Simulation summary

| Compound | System | Theory | Remark | Harmonic free energy of adsorption at 10 Pa and 200 °C [eV] | Harmonic free energy of adsorption at 10 Pa and 300 °C [eV] | Harmonic free energy of adsorption at 10 Pa and 400 °C [eV] |
|---|---|---|---|---|---|---|
| SiH2Cl2 on Mo(111) | - | optB88-vdW//rev-vdW-DF2 | the same calculation in rev-vdW-DF2 missed its lab check on binding energies; some starts fell apart, so it may be short-lived | -0.77 | -0.52 | -0.27 |
| chd adsorbed on Ru(10-15) | chd: 1,3-cyclohexadiene | rev-vdW-DF2 | this method missed its lab check on binding energies | -1.73 | -1.45 | -1.18 |
| CH3NH2* on Ni/Si-terminated NiSi(111) | - | optB88-vdW//rev-vdW-DF2 | the same calculation in rev-vdW-DF2 missed its lab check on binding energies | -0.17 | 0.07 | 0.32 |
| CH3CH2CH3 adsorbed on Ir(111) | - | rev-vdW-DF2 | this method missed its lab check on binding energies | 0.65 | 0.88 | 1.09 |